LAK on r2SCAN geometries gives an In atom (bonded to 6 O at 2.10 to 2.36 Å) in amorphous indium gallium oxide with an atomic In:Ga ratio of 3:1 (defect-free, quenched sample 7) (remark: such values missed their lab check, which had only other elements; a learned potential made the glass) a quadrupole coupling C_Q of ¹¹⁵In of -242 MHz.

optB88-vdW//rev-vdW-DF2 predicts that c-CH2CHCHCH2CHCHCHCH/Rh(100) (remark: the same calculation in rev-vdW-DF2 missed its lab check on binding energies) has a harmonic free energy of adsorption at 10 Pa (200 °C) of -2.16 eV, a harmonic free energy of adsorption at 10 Pa (300 °C) of -1.86 eV and a harmonic free energy of adsorption at 10 Pa (400 °C) of -1.56 eV.

harmonic transition-state theory on r2SCAN+rVV10//rev-vdW-DF2 gives the bond scission step CoCl2* → CoCl* + Cl* on the Al/Co-terminated (110) facet of CoAl decorated with Al adatoms at 14.3 nm⁻² (0.91 nm² cell) (remark: the same calculation in rev-vdW-DF2 missed its lab check on clean surfaces' barriers; an adsorbed state may be short-lived; it may split as it lands; the slab's lower magnetic state isn't used; may be off by tenths of an eV, from the treatment of spin) a log10 of the forward rate constant in s⁻¹ (200 °C) of 7.7, a log10 of the forward rate constant in s⁻¹ (300 °C) of 8.6 and a log10 of the forward rate constant in s⁻¹ (400 °C) of 9.2.

HSE predicts that vanadium (V, which isn't a vacancy) on Si's site next to interstitial F in 4H-SiC (P63mc) (4H polytype, charge +1, spin 1/2, on the quasi-cubic site of Si, about C1 symmetry, nucleus: C with 3 Si at 1.82 to 1.87 Å and 1 V at 1.99 Å, 1.99 Å from the atom with the most spin) has an isotropic ¹³C hyperfine coupling a of -12.6 MHz, an axial ¹³C hyperfine coupling b (A∥ = a + 2b) of 2.94 MHz, a net spin on the atom (in its Voronoi cell) of -0.001 electrons, a net s spin on the atom (in its PAW sphere) of -0.002 electrons and a net p spin on the atom (in its PAW sphere) of -0.008 electrons.

GGA-PBEsol gives GaSb (#216) (under a constant hydrostatic pressure of 4 GPa, in tension along [111], other stresses relaxed, stress and strain counted from the hydrostatic state) a true tensile stress (at 1% tensile strain) of 1.08 GPa, a true tensile stress (at 2.5% tensile strain) of 2.66 GPa, a true tensile stress (at 5% tensile strain) of 5.21 GPa, a true tensile stress (at 7.5% tensile strain) of 7.54 GPa, a true tensile stress (at 10% tensile strain) of 9.59 GPa and a true tensile stress (at 12.5% tensile strain) of 11.3 GPa.

PBEsol ΔSCF on r2SCAN geometries gives a sulfur–zinc divacancy (Va_S–Va_Zn) in zinc blende SZn (charge 0, atom: S with 3 Zn at 2.25 to 2.27 Å, 2.2 Å from the defect) (remark: such values missed their lab check, which had only other elements) a core-level S 2p binding-energy shift (relative to the perfect crystal) of -0.85 eV.

PBEsol ΔSCF on r2SCAN geometries gives the F-Si pair (F_O–Si_Ge) in hexagonal GeO2 (charge +1, atom: F with 1 Si at 1.59 Å, part of the defect) (remark: such values missed their lab check, which had only other elements) a core-level F 1s binding-energy shift (relative to F on O's site at charge +1) of -1.28 eV.

PBEsol on HSE06 geometries predicts that an Os-for-Mg substitution in rock salt MgO (charge -1, spin 1/2, about D4h symmetry, nucleus: Mg with 6 O at 1.90 to 2.13 Å, 4.33 Å from the atom with the most spin, mean of 2 alike) has a quadrupole coupling eQVzz/h of ²⁵Mg of -11.2 MHz and a net spin on the atom (in its Voronoi cell) of 0.014 electrons.

HSE predicts that an oxygen–yttrium divacancy (Va_O–Va_Y) in cubic O3Y2 (#206) (charge 0, spin 1/2, on the Y site with 6 O at a mean 2.28 Å, about C1 symmetry, nucleus: Y with 6 O at 2.12 to 2.39 Å, 2.39 Å from the atom with the most spin) (remark: this charge is never the stable one; the isotropic part lacks core polarization) has an isotropic ⁸⁹Y hyperfine coupling a of 5.22 MHz and an axial ⁸⁹Y hyperfine coupling b (A∥ = a + 2b) of 0.26 MHz.

HSE06 at r2SCAN's lattice gives the O-O pair (O_i–O_i) in hexagonal La2O3 (#164) (charge -2, at a 6-fold site of O, C1 symmetry, local vibrational mode: the 2nd highest of 6, mostly of atoms other than the defect's O and O) (remark: its lab check passed, but had no case like this) a harmonic wavenumber (70-site cell, one k-point) of 600 cm-1.

binary-encounter-Bethe (BEB) theory on G0W0 levels//ωB97X-D3(BJ) predicts that gaseous ZnMe(iBu) (name: isobutyl(methyl)zinc) (remark: not checked against measurements) has a total electron-impact ionization cross section at 10 eV of 0.160 Å², a total electron-impact ionization cross section at 12 eV of 0.650 Å², a total electron-impact ionization cross section at 15 eV of 2.55 Å², a total electron-impact ionization cross section at 20 eV of 6.54 Å², a total electron-impact ionization cross section at 30 eV of 12.3 Å² and a total electron-impact ionization cross section at 50 eV of 17.0 Å².

HSE06 on r2SCAN geometries predicts that an O atom (bonded to 3 In and 1 Ga; to 2 In and 2 Ga without the defect; 3.44 Å from the defect) at interstitial H (charge -1; as H on metal; nearest metals In at 1.8 Å, In at 2.0 Å, Ga at 2.7 Å, In at 3.5 Å and In at 3.6 Å) in amorphous indium gallium oxide with an atomic In:Ga ratio of 2:1 (remark: such values missed their lab check; a learned potential made the glass; usually not the lowest form at this charge; includes a lasting rearrangement of the glass) has a quadrupole coupling C_Q of ¹⁷O of -2.44 MHz.